low quartz (SiO$_{2}$), B incorporated on the Si sublattice next to Ge incorporated on the Si sublattice (BSi–GeSi), charge +1, spin 1, about C1 symmetry, nucleus: O with 2 Si at 1.59 to 1.63 Å, 2.6 Å from the atom with the most spin
functional: r2SCAN on HSE06 geometries
remark: HSE06, which gave the structure, may spread the hole too far; in a test radical the isotropic part was over 25% off the all-electron value
¹⁷O hyperfine coupling (A$_{xx}$ + A$_{yy}$ + A$_{zz}$)/3: -3.95 MHz
oxygen-17 anisotropic hyperfine constant b, defined by A∥ = a + 2b: -5.91 MHz

baddeleyite-type HfO$_{2}$, As incorporated on the O sublattice (AsO), charge +2, spin 1/2, on the O site with 3 Hf at a mean 2.08 Å, about C1 symmetry, nucleus: O with 1 As at 1.91 Å and 3 Hf at 2.19 to 2.21 Å, 1.91 Å from the atom with the most spin
functional: r2SCAN on HSE06 geometries
remark: this charge is never the stable one; in a test radical the isotropic part was over 25% off the all-electron value
¹⁷O hyperfine coupling (A$_{xx}$ + A$_{yy}$ + A$_{zz}$)/3: -26.8 MHz
oxygen-17 anisotropic hyperfine constant b, defined by A∥ = a + 2b: -10.7 MHz

β-Ga$_{2}$O$_{3}$ (C2/m, No. 12), O-site vacancy (VO), charge +1, spin 1/2, on the O site with 3 Ga at a mean 1.91 Å, about Cs symmetry, nucleus: O with 3 Ga at 1.84 to 1.96 Å, 3.55 Å from the atom with the most spin, mean of 2 alike
functional: PBEsol on HSE06 geometries
remark: this charge is never the stable one
¹⁷O hyperfine coupling (A$_{xx}$ + A$_{yy}$ + A$_{zz}$)/3: -14.0 MHz
oxygen-17 anisotropic hyperfine constant b, defined by A∥ = a + 2b: -1.59 MHz
C$_{Q}$(¹⁷O): 5.67 MHz
Voronoi spin population of the atom: 0.014 electrons

α-Al$_{2}$O$_{3}$, Cu incorporated on the Al sublattice (CuAl), charge -1, spin 1/2, about C1 symmetry, nucleus: O with 3 Al at 1.80 to 1.91 Å and 1 Cu at 2.16 Å, 2.16 Å from the atom with the most spin
functional: DFT-HSE06
¹⁷O hyperfine coupling (A$_{xx}$ + A$_{yy}$ + A$_{zz}$)/3: -8.47 MHz
oxygen-17 anisotropic hyperfine constant b, defined by A∥ = a + 2b: -4.16 MHz
C$_{Q}$(¹⁷O): 2.50 MHz
electric field gradient asymmetry parameter: 0.63
Voronoi spin population of the atom: 0.017 electrons
atomic s spin population ρ$_{s}$ (PAW sphere): 0.001 electrons

HfZrO$_{4}$ (Pc, No. 7), Ge incorporated on the Hf sublattice (GeHf), polar orthorhombic phase, Hf and Zr in alternate (001) planes, charge -1, spin 1/2, about C1 symmetry, nucleus: O with 1 Ge at 1.85 Å and 2 Zr at 2.06 to 2.21 Å, 1.85 Å from the atom with the most spin
functional: r2SCAN on HSE06 geometries
remark: this charge is never the stable one; in a test radical the isotropic part was over 25% off the all-electron value
¹⁷O hyperfine coupling (A$_{xx}$ + A$_{yy}$ + A$_{zz}$)/3: -23.5 MHz
oxygen-17 anisotropic hyperfine constant b, defined by A∥ = a + 2b: -7.13 MHz

monoclinic ZrO2 (P21/c), interstitial O, charge +1, spin 1/2, about C1 symmetry, nucleus: O with 3 Zr at 2.07 to 2.15 Å and 1 O at 2.24 Å, 2.24 Å from the atom with the most spin
functional: PBEsol on HSE06 geometries
remark: this charge is never the stable one
¹⁷O hyperfine coupling (A$_{xx}$ + A$_{yy}$ + A$_{zz}$)/3: -19.0 MHz
oxygen-17 anisotropic hyperfine constant b, defined by A∥ = a + 2b: -28.5 MHz
C$_{Q}$(¹⁷O): -1.99 MHz
Voronoi spin population of the atom: 0.180 electrons